Within HSE06, a neutral Ga vacancy in Sc2NiGa in P4/mmm, no. 123 (32-atom supercell, referenced to the pure elements) (remark: doubtful: it includes the strain energy of another functional's geometry) is found to have an energy of formation of 1.68 eV.
Within HSE06, a neutral Cl vacancy in FrKCl2 in R-3m, no. 166 (28-atom supercell, referenced to the pure elements) (remark: doubtful: it includes the strain energy of another functional's geometry) is found to have an energy of formation of 4.49 eV.
An Y-on-Ba substitution (9-fold site) in Ba5Al5P in P-6m2, no. 187 (on 1 of 15 sublattice sites) was studied in rev-vdW-DF2 (remark: doubtful: it includes the strain energy of another functional's geometry), where its substitution energy E_sub equals 0.48 eV.
Within HSE06, NbPd14Zn in P4/mmm, no. 123 (remark: doubtful: the average over energy may be far from the value at the Fermi level itself, and can even change the other way) is found to have a DOS within ~0.4 eV of EF of 0.605 states/eV per atom.
A neutral Te-on-Pb antisite defect (next to 3 S and 3 Te) in Pb4CdSTe4 in C2/m, no. 12 (30-atom supercell) was studied in r2SCAN, where its avg. 1NN radial relaxation around the defect (+ outward, − inward) equals 0.089 Å and its maximum host-atom displacement Δr_max equals 0.499 Å.
Within r2SCAN, the Sc6Zn5Si(0 1 0) surface in Cmmm, no. 65 (21.0 Å slab) is found to have a DOS within ~0.2 eV of EF of 0.821 states/eV per atom.
Within r2SCAN, a neutral Nb-on-W antisite in Ta3NbW2Ru2 in Pmm2 (32-atom cell) is found to have a DOS within ~0.4 eV of EF of 0.504 states/eV per atom.
Within vdW-DF-cx, the rutile chromium dioxide(1 0 0) surface (8.8 Å slab) is found to have a DOS within ~0.2 eV of EF of 0.370 states/eV per atom, a spin polarization ratio near the Fermi energy of 99.89 % and a maximum spin magnetic moment on a single atom of 2.167 μ_B.
the ordered Cd0.8Hg0.2Se0.2Te0.8(0 1 0) surface in Cm, no. 8 (4.5 Å slab) was studied in r2SCAN, where its electron affinity χ equals 3.43 eV.
A Ge-on-Al substitution in Li5AlS4 in P21/m, no. 11 (on 1 of 4 sublattice sites) was studied in PBEsol+D3(BJ), where its total spin moment ms of the cell equals 1 μ_B and its maximum spin magnetic moment on a single atom equals 0.154 μ_B.
BaPdAg2Ga4 in R-3m, no. 166 was studied in r2SCAN, where its unit cell dimension a equals 4.406 Å and its lattice constant c equals 29.56 Å.
SiTeS in C2, no. 5 was studied in BEEF-vdW, where its V/N equals 35.4 Å^3/atom.
The (001) surface of HfCoSi in Pnma (3.5 Å film) was studied in PBEsol+DMFT, where its largest long-lived d-shell local moment in the paramagnetic state equals 0.149 μ_B, its largest unscreened (instantaneous) d-shell local moment equals 1.425 μ_B and its QP mass enhancement equals 1.198.
Within WC, the (100) surface of K2HOBr in P21/m (6.3 Å film) is found to have an electron affinity χ of 1.14 eV.
Cr substituting for Ga in alpha-AgGaO2 in R-3m (1 in 7) was studied in HSE06, where its computed widest DOS gap near the Fermi level EF equals 2.110 eV, its computed energy of the lowest unoccupied state relative to the highest occupied state equals 2.110 eV, its total spin moment ms of the cell equals 3 μ_B and its maximum spin magnetic moment on a single atom equals 2.895 μ_B. When undoped AgGaO2 (α, delafossite, R-3m) is measured, the band gap is 2.38 eV.
Ba2Sr2Au2O in I4/mmm, no. 139 was studied in HSE06 (remark: doubtful: it includes the strain energy of another functional's geometry), where its formation energy equals -1.08 eV atom⁻¹.
Within mBEEF, V substituting for Fe in L12 Fe3Pt in Pm-3m (1 in 24) (remark: doubtful) is found to have a DOS within ~0.4 eV of EF of 0.839 states/eV per atom, a spin polarization ratio near the Fermi energy of -67.51 %, a total spin moment ms of the cell of 66.28 μ_B and a maximum spin magnetic moment on a single atom of 2.955 μ_B.
Within AM05, a La-on-Ba substitution (14-fold site) in Ba5Bi3 in P63/mcm, no. 193 (on 1 of 20 sublattice sites) is found to have a DOS within ~0.4 eV of EF of 0.592 states/eV per atom.
Within r²SCAN+D3(BJ), Re substituting for Si (site 4 of 5) in 15R-SiC in R3m (1 in 35) is found to have a substitution energy E_sub of 5.15 eV.
A Ge-on-In substitution in Zr5In2Sn in I4/mcm, no. 140 (on 1 of 8 sublattice sites) was studied in r²SCAN+rVV10, where its substitution energy E_sub equals -1.54 eV.
Mg2SnGeO6 in C2/m was studied in HSE06, where its formation energy equals -2.06 eV atom⁻¹.
A neutral Ag-on-Cu antisite defect in Ag2Cu in P4/mmm, no. 123 (24-atom cell, Ag-rich growth conditions) was studied in r²SCAN+D3(BJ), where its energy of formation equals 0.23 eV.
Within PET-OMat-S (machine-learned potential), W substituting for Cr in NbCrN in P4/nmm (1 in 8) is found to have a substitution energy E_sub of 0.18 eV.
Within mBEEF, the Na2ZrSe3(0 1 0) surface in C2/m, no. 12 (12.0 Å slab) is found to have an electron affinity χ of 4.71 eV.